| Compound | Space group | System | Functional | avg. NN distance rNN [Å] | Slab thickness between the outermost nuclei [Å] | min. internuclear distance [Å] |
|---|---|---|---|---|---|---|
| LaO2 | Amm2 | (010) surface, 5.6 Å film | r2SCAN | 2.036 | 5.136 | 1.477 |
| VIrCuGa | F-43m | (110) facet, 10.5 Å thick film | PBEsol | 2.494 | 8.689 | 2.403 |